Relaxed structures from a DFT study of the ligand transfer F* + SiHCl(CH3)2 → Cl* + SiHF(CH3)2, which hands Cl to a top Al atom (originally bonded to 5 F) on α-AlF3(01-12) at its fivefold site

They can include metastable forms and reference structures, such as a clean host or a free molecule. Learned potentials proposed many of the starting structures, and made any amorphous part.

A slab (Al48C2ClF144H7Si), relaxed in r2SCAN+rVV10 with the first 56 atoms held:
203
Lattice="13.872 0 0 0.5614 13.8607 0 0 0 27.5" pbc="T T F"
F 6.68 0.451 6
F 13.616 0.451 6.001
F 3.353 3.916 6
F 10.285 3.914 6.001
F 6.958 7.379 6.001
F 13.898 7.383 6
F 3.633 10.847 6
F 10.57 10.849 6
F 1.965 0.369 7.363
F 8.901 0.369 7.363
F 3.991 1.794 7.396
F 10.927 1.794 7.397
F 5.574 3.834 7.363
F 12.509 3.834 7.362
F 0.663 5.26 7.395
F 7.6 5.259 7.396
F 2.246 7.3 7.363
F 9.181 7.299 7.362
F 4.272 8.725 7.396
F 11.207 8.725 7.395
F 5.854 10.765 7.363
F 12.791 10.765 7.363
F 0.944 12.19 7.396
F 7.88 12.19 7.396
Al 0.153 0.141 7.579
Al 7.089 0.141 7.579
Al 3.762 3.606 7.579
Al 10.697 3.606 7.58
Al 0.434 7.072 7.579
Al 7.37 7.071 7.579
Al 4.042 10.536 7.579
Al 10.978 10.537 7.579
Al 3.605 0.18 7.966
Al 10.541 0.18 7.967
Al 0.277 3.646 7.966
Al 7.214 3.645 7.967
Al 3.886 7.111 7.966
Al 10.822 7.111 7.965
Al 0.559 10.576 7.966
Al 7.494 10.576 7.966
F 6.93 1.913 8.076
F 13.866 1.913 8.076
F 2.002 3.298 8.083
F 8.938 3.297 8.086
F 3.603 5.378 8.076
F 10.539 5.378 8.075
F 5.611 6.763 8.085
F 12.546 6.763 8.082
F 7.211 8.843 8.075
F 14.147 8.843 8.077
F 2.283 10.227 8.084
F 9.219 10.228 8.083
F 3.883 12.308 8.076
F 10.819 12.308 8.077
F 5.891 13.693 8.084
F 12.827 13.693 8.084
F 4.137 3.339 9.422
F 11.079 3.334 9.421
F 0.816 6.804 9.42
F 4.42 10.272 9.424
F 11.36 10.267 9.421
F 1.094 13.735 9.423
F 8.028 13.73 9.42
F 7.733 6.822 9.453
F 3.29 0.605 9.615
F 10.227 0.605 9.615
F 6.9 4.064 9.615
F 13.838 4.069 9.615
F 3.588 7.538 9.617
F 10.515 7.537 9.613
F 7.18 10.985 9.618
F 14.117 11.002 9.615
F 5.454 0.599 10.877
F 12.393 0.598 10.874
F 0.668 2.017 10.883
F 7.602 2.007 10.87
F 2.129 4.064 10.881
F 9.068 4.053 10.877
F 4.277 5.482 10.882
F 11.226 5.475 10.869
F 5.744 7.53 10.934
F 12.682 7.532 10.867
F 7.885 8.942 10.931
F 0.95 8.951 10.883
F 2.408 10.998 10.878
F 9.346 10.989 10.87
F 4.553 12.414 10.882
F 11.492 12.409 10.878
Al 0.272 0.279 11.139
Al 7.207 0.273 11.136
Al 3.883 3.743 11.138
Al 10.82 3.741 11.136
Al 0.556 7.209 11.136
Al 4.161 10.674 11.14
Al 11.096 10.668 11.135
Al 7.498 7.199 11.207
Al 10.679 0.278 11.347
Al 7.353 3.735 11.347
Al 10.969 7.204 11.345
Al 3.741 0.282 11.35
Al 0.416 3.747 11.351
Al 4.026 7.213 11.355
Al 0.696 10.679 11.35
Al 7.632 10.673 11.354
F 3.49 2.044 11.615
F 10.433 2.041 11.614
F 5.596 3.412 11.608
F 12.536 3.418 11.612
F 7.104 5.486 11.621
F 14.038 5.51 11.614
F 2.269 6.887 11.602
F 9.23 6.863 11.608
F 3.768 8.979 11.616
F 10.718 8.969 11.615
F 5.875 10.359 11.619
F 12.815 10.355 11.613
F 7.38 12.44 11.603
F 14.318 12.442 11.616
F 2.549 13.819 11.614
F 9.487 13.814 11.609
F 6.896 0.729 12.876
F 13.834 0.746 12.878
F 3.576 4.21 12.875
F 10.518 4.211 12.872
F 14.13 7.676 12.876
F 3.846 11.144 12.877
F 10.786 11.137 12.87
F 7.239 7.613 12.952
F 4.128 0.007 13.071
F 11.079 0.001 13.063
F 7.738 3.415 13.057
F 0.799 3.471 13.073
F 4.37 6.937 13.076
F 11.404 6.927 13.053
F 1.083 10.413 13.073
F 8.035 10.454 13.071
F 7.887 5.549 14.323
F 9.389 7.581 14.327
F 2.113 0.638 14.42
F 9.06 0.642 14.364
F 4.261 2.142 14.404
F 11.205 2.138 14.382
F 5.726 4.085 14.429
F 12.663 4.092 14.441
F 0.933 5.608 14.402
F 4.535 9.085 14.424
F 11.504 9.081 14.408
F 12.94 11.046 14.422
F 5.999 11.06 14.422
F 1.21 12.547 14.427
Al 0.37 0.423 14.525
Al 7.312 0.422 14.526
Al 3.984 3.881 14.521
Al 10.92 3.882 14.521
Al 0.652 7.346 14.526
F 2.394 7.563 14.471
Al 4.26 10.82 14.523
Al 11.199 10.813 14.515
F 8.164 12.549 14.465
Al 7.654 7.294 14.675
Al 3.88 0.402 14.91
Al 10.807 0.407 14.899
Al 0.56 3.865 14.914
Al 7.503 3.862 14.884
Al 4.174 7.324 14.911
Al 11.098 7.331 14.879
Al 0.83 10.797 14.914
Al 7.767 10.788 14.906
F 5.936 6.996 15.048
F 5.68 0.1 15.096
F 12.607 0.1 15.095
F 0.245 2.064 15.142
F 7.196 2.059 15.142
F 2.356 3.55 15.09
F 9.3 3.546 15.088
F 3.848 5.517 15.144
F 10.791 5.529 15.124
F 12.901 7.021 15.103
F 0.518 8.998 15.124
F 7.445 9.025 15.064
F 2.63 10.498 15.102
F 9.581 10.489 15.111
F 4.126 12.466 15.136
F 11.066 12.468 15.111
F 8.082 6.975 16.428
F 3.593 0.827 16.492
F 0.294 4.294 16.499
F 7.228 4.275 16.48
F 3.918 7.739 16.509
F 10.817 7.745 16.475
F 0.537 11.203 16.501
F 7.478 11.169 16.506
Cl 10.399 0.94 16.938
Si 8.052 6.993 18.138
H 5.603 7.231 18.138
H 7.907 9.45 18.146
H 6.1 5.531 18.242
H 9.587 8.888 18.243
H 9.051 5.956 18.456
C 6.328 6.542 18.579
C 8.569 8.698 18.583
H 6.207 6.58 19.665
H 8.54 8.819 19.669

A slab (Al48C2ClF144H7Si), relaxed in r2SCAN+rVV10 with the first 56 atoms held:
203
Lattice="13.872 0 0 0.5614 13.8607 0 0 0 27.5" pbc="T T F"
F 6.68 0.451 6
F 13.616 0.451 6.001
F 3.353 3.916 6
F 10.285 3.914 6.001
F 6.958 7.379 6.001
F 13.898 7.383 6
F 3.633 10.847 6
F 10.57 10.849 6
F 1.965 0.369 7.363
F 8.901 0.369 7.363
F 3.991 1.794 7.396
F 10.927 1.794 7.397
F 5.574 3.834 7.363
F 12.509 3.834 7.362
F 0.663 5.26 7.395
F 7.6 5.259 7.396
F 2.246 7.3 7.363
F 9.181 7.299 7.362
F 4.272 8.725 7.396
F 11.207 8.725 7.395
F 5.854 10.765 7.363
F 12.791 10.765 7.363
F 0.944 12.19 7.396
F 7.88 12.19 7.396
Al 0.153 0.141 7.579
Al 7.089 0.141 7.579
Al 3.762 3.606 7.579
Al 10.697 3.606 7.58
Al 0.434 7.072 7.579
Al 7.37 7.071 7.579
Al 4.042 10.536 7.579
Al 10.978 10.537 7.579
Al 3.605 0.18 7.966
Al 10.541 0.18 7.967
Al 0.277 3.646 7.966
Al 7.214 3.645 7.967
Al 3.886 7.111 7.966
Al 10.822 7.111 7.965
Al 0.559 10.576 7.966
Al 7.494 10.576 7.966
F 6.93 1.913 8.076
F 13.866 1.913 8.076
F 2.002 3.298 8.083
F 8.938 3.297 8.086
F 3.603 5.378 8.076
F 10.539 5.378 8.075
F 5.611 6.763 8.085
F 12.546 6.763 8.082
F 7.211 8.843 8.075
F 14.147 8.843 8.077
F 2.283 10.227 8.084
F 9.219 10.228 8.083
F 3.883 12.308 8.076
F 10.819 12.308 8.077
F 5.891 13.693 8.084
F 12.827 13.693 8.084
F 4.143 3.339 9.422
F 11.074 3.342 9.425
F 0.811 6.8 9.42
F 7.748 6.806 9.424
F 4.424 10.264 9.42
F 11.354 10.269 9.422
F 8.033 13.735 9.421
F 1.078 13.749 9.451
F 3.299 0.607 9.614
F 10.243 0.606 9.618
F 6.899 4.071 9.615
F 13.836 4.057 9.617
F 3.573 7.535 9.615
F 10.508 7.534 9.615
F 7.181 10.999 9.615
F 14.114 10.995 9.614
F 5.465 0.602 10.867
F 12.4 0.598 10.932
F 0.669 2.009 10.924
F 7.606 2.02 10.882
F 2.131 4.06 10.869
F 9.063 4.067 10.877
F 4.276 5.481 10.881
F 11.208 5.483 10.884
F 5.737 7.528 10.879
F 12.671 7.529 10.88
F 0.947 8.938 10.867
F 7.883 8.948 10.884
F 2.412 10.983 10.872
F 9.345 10.994 10.879
F 4.57 12.406 10.87
F 11.494 12.411 10.883
Al 7.212 0.279 11.136
Al 3.88 3.739 11.137
Al 10.816 3.743 11.142
Al 0.552 7.203 11.136
Al 7.488 7.209 11.14
Al 4.163 10.672 11.134
Al 11.099 10.673 11.138
Al 0.282 0.268 11.204
Al 3.753 0.276 11.345
Al 4.023 7.209 11.35
Al 0.697 10.665 11.345
Al 10.683 0.282 11.356
Al 0.416 3.741 11.351
Al 7.351 3.748 11.351
Al 10.958 7.212 11.351
Al 7.632 10.678 11.35
F 3.501 2.04 11.617
F 10.424 2.047 11.616
F 5.598 3.424 11.613
F 12.531 3.427 11.614
F 7.101 5.512 11.616
F 14.036 5.509 11.603
F 2.27 6.885 11.611
F 9.204 6.889 11.613
F 3.777 8.972 11.615
F 10.706 8.975 11.614
F 12.813 10.342 11.609
F 5.879 10.35 11.613
F 7.383 12.441 11.614
F 14.322 12.415 11.621
F 2.575 13.794 11.608
F 9.487 13.817 11.604
F 6.914 0.745 12.876
F 13.893 0.681 12.949
F 3.572 4.211 12.874
F 10.497 4.209 12.878
F 7.181 7.675 12.879
F 14.12 7.667 12.875
F 3.852 11.142 12.87
F 10.789 11.139 12.875
F 4.189 -0.001 13.053
F 11.03 0.008 13.077
F 0.825 3.51 13.062
F 7.739 3.48 13.072
F 4.413 6.936 13.071
F 11.341 6.938 13.072
F 1.086 10.345 13.056
F 8.019 10.407 13.072
F 2.173 0.653 14.321
F 1.234 12.478 14.324
F 4.283 2.156 14.416
F 11.198 2.154 14.435
F 5.725 4.116 14.421
F 12.66 4.128 14.37
F 0.939 5.61 14.418
F 7.87 5.615 14.42
F 2.398 7.565 14.418
F 9.331 7.566 14.43
F 4.55 9.075 14.4
F 11.473 9.073 14.408
F 6.005 11.032 14.422
F 12.94 11.016 14.425
F 8.152 12.542 14.412
Al 7.31 0.42 14.527
F 9.053 0.636 14.465
Al 3.982 3.889 14.521
Al 10.919 3.888 14.524
Al 0.655 7.349 14.525
Al 7.588 7.351 14.527
Al 4.263 10.813 14.514
Al 11.196 10.81 14.521
Al 0.439 0.364 14.671
Al 3.881 0.405 14.877
Al 10.832 0.394 14.914
Al 0.542 3.862 14.896
Al 7.488 3.868 14.913
Al 4.161 7.333 14.909
Al 11.097 7.329 14.914
Al 0.844 10.791 14.879
Al 7.77 10.798 14.911
F 5.684 0.096 15.103
F 12.596 0.064 15.051
F 0.227 2.099 15.052
F 7.177 2.069 15.126
F 2.353 3.563 15.097
F 9.288 3.567 15.1
F 3.852 5.534 15.134
F 10.792 5.531 15.139
F 5.961 7.028 15.101
F 12.896 7.032 15.087
F 0.534 8.991 15.138
F 7.461 8.997 15.133
F 2.646 10.475 15.103
F 9.567 10.485 15.096
F 11.065 12.447 15.144
F 4.134 12.459 15.124
F 0.881 0.048 16.419
F 3.597 0.806 16.476
F 10.571 0.798 16.512
F 7.196 4.277 16.499
F 3.874 7.762 16.49
F 10.818 7.755 16.498
F 0.565 11.203 16.479
F 7.479 11.218 16.495
Cl 14.011 4.371 16.949
Si 0.916 0.036 18.129
H 12.353 0.409 18.143
H 3.687 12.855 18.149
H 2.382 11.633 18.185
H 13.324 12.554 18.323
H 1.356 1.414 18.419
C 2.708 12.604 18.56
C 13.608 13.567 18.609
H 2.806 12.533 19.646
H 13.5 13.663 19.693
